DFT results

With r2SCAN+rVV10, we obtain for a surface O atom (bonded to Ta, and to Al of the adsorbate; 1.2 Å below the adsorbate-free surface's top heavy atom) beside the adsorbed product of the step O-AlEt2* + H2O → O-AlEt(OH)* + C2H6 (earlier: AlEt3 monomer binds at O-H and loses Et as C2H6) on amorphous Ta2O5 with 4.7 OH per nm² (coverage 0.79 per nm²) (remark: one small patch, and a learned potential made the glass; the surface is metastable, as it has a lower form; the product may have lower forms) a bond length O-Ta of 1.84 Å and a bond length O-Al (to the adsorbate) of 1.79 Å.